Calculated properties

crystal; case; theory; displacement of Gd from the lattice site [Å]
aluminum nitride (AlN); Gd-on-Al substitution, neutral; r2SCAN meta-GGA; 0.04